LAK on r²SCAN geometries gives a Zn atom (bonded to 5 O; 3.92 Å from the defect) at an O vacancy holding two H (charge 0; as two H on metals; the missing O was bonded to 4 Zn; nearest metals Zn at 1.9 Å, Zn at 1.9 Å, Zn at 2.3 Å, Zn at 2.4 Å and Zn at 3.1 Å) in amorphous In-Zn oxide (In:Zn = 1:5) (remark: such values missed their lab check; a learned potential made the glass; the sign means little, as η is near 1) a ⁶⁷Zn quadrupolar coupling constant C_Q of 9.9 MHz.

HSE06 on r²SCAN geometries gives a Zn atom (bonded to 3 O and 1 H; to 4 O without the defect; 1.68 Å from the defect) at interstitial H (charge -1; as H on metal; nearest metals Ga at 1.7 Å, Zn at 1.7 Å, Ga at 2.6 Å, Zn at 2.9 Å and Zn at 3.3 Å) in amorphous Ga-Zn mixed oxide with a molar Ga-to-Zn ratio of 1:2 (remark: such values missed their lab check; a learned potential made the glass; usually not the lowest form at this charge) a ⁶⁷Zn quadrupolar coupling constant C_Q of -19.3 MHz.

r2SCAN meta-GGA gives a Zn atom (bonded to 4 O; 3.87 Å from the defect) at an O vacancy holding two H (charge +2; as one H on metal and a hydroxyl; the missing O was bonded to 1 In and 3 Zn; nearest metals Zn at 1.7 Å, In at 1.9 Å, Zn at 2.2 Å, Zn at 2.7 Å and In at 3.3 Å) in amorphous In-Zn mixed oxide with a molar In-to-Zn ratio of 1:2 (remark: such values missed their lab check; a learned potential made the glass; the sign means little, as η is near 1) a ⁶⁷Zn quadrupolar coupling constant C_Q of -13.3 MHz and a quadrupolar asymmetry parameter ηQ of 0.97.

r2SCAN meta-GGA gives a Zn atom (with a share of the trapped electrons; neighbours O at 2.00, 2.00 and 2.09 Å; nearest metal Zn at 2.43 Å; 2.25 Å from the defect) at interstitial H (charge -1; as a hydroxyl; nearest metals Zn at 2.2 Å, Zn at 2.4 Å, Zn at 2.4 Å, Zn at 2.4 Å and Zn at 2.8 Å) in amorphous Ga-Zn mixed oxide with a molar Ga-to-Zn ratio of 1:5 (remark: such values missed their lab check; a learned potential made the glass; it may ionize in a larger cell; metals trap two of the electrons, and in HSE06 such forms are almost never as stable as charge +1; includes a lasting rearrangement of the glass) a ⁶⁷Zn quadrupolar coupling constant C_Q of 15.8 MHz and a quadrupolar asymmetry parameter ηQ of 0.38.

HSE06 on r²SCAN geometries predicts that a Zn atom (bonded to 4 O at 1.93 to 2.02 Å) (the lower in coupling of 2 such) in a-In–Ga–Zn–O with cation ratio In:Ga:Zn = 1:3:6 (quenched structure 5, no defects) (remark: such values missed their lab check; a learned potential made the glass; the sign means little, as η is near 1) has a ⁶⁷Zn quadrupolar coupling constant C_Q of -10.2 MHz.

r2SCAN meta-GGA predicts that a Zn atom (bonded to 4 O; 3.24 Å from the defect) (the lower in coupling of 2 such) at an O vacancy with one H 2.2 Å away (charge -1; as H on metal; the missing O was bonded to 1 In and 3 Zn; the metals nearest to the vacant site are Zn at 1.6 Å, In at 1.9 Å, Zn at 2.1 Å, Zn at 2.2 Å and Zn at 3.2 Å) in amorphous In-Zn oxide (In:Zn = 1:3) (remark: such values missed their lab check; a learned potential made the glass; the structure isn't a minimum in HSE06; it may ionize in a larger cell; metals trap two of the electrons, and in HSE06 such forms are almost never as stable as charge +1; the sign means little, as η is near 1) has a ⁶⁷Zn quadrupolar coupling constant C_Q of -26.2 MHz and a quadrupolar asymmetry parameter ηQ of 0.93.

LAK on r²SCAN geometries predicts that a Zn atom (bonded to 4 O; 2.96 Å from the defect) at interstitial H (charge -1; as H on metal; nearest metals Ga at 1.6 Å, In at 1.9 Å, Zn at 2.7 Å, Zn at 3.0 Å and Ga at 3.2 Å) in amorphous In-Ga-Zn oxide (In:Ga:Zn = 2:1:3) (remark: such values missed their lab check; a learned potential made the glass; usually not the lowest form at this charge; the sign means little, as η is near 1) has a ⁶⁷Zn quadrupolar coupling constant C_Q of 10.5 MHz.

r2SCAN meta-GGA gives a Zn atom (bonded to 4 O; 3.51 Å from the defect) at an O vacancy (charge +2; the missing O was bonded to 2 Ga and 1 Zn; nearest metals Ga at 2.3 Å, Zn at 2.3 Å, Ga at 2.4 Å, Ga at 3.1 Å and Ga at 3.4 Å) in amorphous Ga-Zn mixed oxide with a molar Ga-to-Zn ratio of 2:1 (remark: such values missed their lab check; a learned potential made the glass) a ⁶⁷Zn quadrupolar coupling constant C_Q of 12.9 MHz and a quadrupolar asymmetry parameter ηQ of 0.62.

HSE06 on r²SCAN geometries gives a Zn atom (bonded to 4 O; 2.93 Å from the defect) at an O vacancy holding one H (charge -1; as H on metal; the missing O was bonded to 2 Ga and 1 Zn; nearest metals Ga at 1.2 Å, Ga at 1.7 Å, Zn at 2.7 Å, Ga at 3.5 Å and Zn at 3.6 Å) in amorphous Ga-Zn mixed oxide with a molar Ga-to-Zn ratio of 1:1 (remark: such values missed their lab check; a learned potential made the glass; metals trap two of the electrons) a ⁶⁷Zn quadrupolar coupling constant C_Q of 18.6 MHz.

LAK on r²SCAN geometries gives a Zn atom (bonded to 4 O; 2.51 Å from the defect) at an O vacancy with one H 4.2 Å away (charge -1; as H on metal; the missing O was bonded to 4 Zn; the metals nearest to the vacant site are Zn at 1.5 Å, Zn at 1.7 Å, In at 2.1 Å, Zn at 2.7 Å and Zn at 3.3 Å) in a-In–Ga–Zn–O with cation ratio In:Ga:Zn = 1:1:4 (remark: such values missed their lab check; a learned potential made the glass; it may ionize in a larger cell; metals trap two of the electrons, and in HSE06 such forms are almost never as stable as charge +1) a ⁶⁷Zn quadrupolar coupling constant C_Q of 22.4 MHz.